WC gives Cu_Se[0] (next to 1 Cu and 3 Ti) in CuTi₄InSe₈ (#119) (28-atom cell, from the pure elements) (remark: doubtful: it includes the strain energy of another functional's geometry) an E_f of 4.21 eV. PET-OMat-S (machine-learned potential) predicts that Va_Hf[0] in ScHf₂Ir₉ (#123) (24-atom cell, from the pure elements) has an E_f of 5.93 eV. HSE06 hybrid DFT predicts that Va_N[0] (next to 2 Al, 2 In and 2 Sc) in Sc₄In₂AlN₇ (#12) (42-atom cell, from the pure elements) (remark: doubtful: it includes the strain energy of another functional's geometry) has an E_f of 2.87 eV. GGA-PBEsol predicts that Alᵢ[0] in BaCu₂Al₃ (#191) (36-atom cell, from the pure elements) (remark: doubtful: a label or description may not fit the structure that was computed) has an E_f of 1.68 eV.